TASK gives a complex of one oxygen vacancy and 2 additional hydrogen atoms near the boundary between an amorphous Al2O3 film and bixbyite-phase In2O3(001) (0.1 angstroms inside the Al2O3 (amorphous) from interface 1) (remark: one site in one model; one charge is only metastable; the passivant doesn't stay bonded at the defect; the defect moves or rebonds away from this site; includes a wider rearrangement of the stack; an unsure charge correction; the same calculation in HSE06 missed its lab check) a transition level above valence band of bixbyite In2O3 (+4/+3) of 2.70 eV.